Simulation summary

Compound & Symmetry & Case & Theory & Remark & Result \\
\hline
monoclinic Sc2Pt4Zn3 & C2/m & - & SCAN+rVV10 & doubtful: it includes the strain energy of another functional's geometry & ΔHf -0.98 eV per atom \\
orthorhombic Mg4La2PtPd & Amm2 & point defect Lu_La (next to 10 Mg and 3 Pd), 1 of 6 replaced & OFR2 & doubtful: it includes the strain energy of another functional's geometry & substitution energy E_sub 0.30 eV \\
rhombohedral SrY2Al9 & R-3m & neutral point defect Y_i, supercell of 48 atoms & HSE06 hybrid DFT & - & mean density of states in a window of roughly ±0.4 eV centred on EF 0.389 states/eV per atom \\
H2P2ZrO6 & - & point defect F_O in a sheet, 1 of 18 replaced & DFT (PBEsol) & - & net magnetic moment of the simulation cell (spin only) 0.998 Bohr magnetons; largest single-site spin moment (m_max) 0.190 Bohr magnetons \\